DFT results

r2SCAN+U gives MnCl3 [R-3] a density of 3.01 g/cm³ and an energy relative to competing phases of 82 meV per atom.
r2SCAN predicts that Tl3TaS4 [Pmn21] has a density of 5.84 g/cm³, an energy relative to competing phases of 47 meV per atom and an atomization energy per atom of 4.02 eV/atom.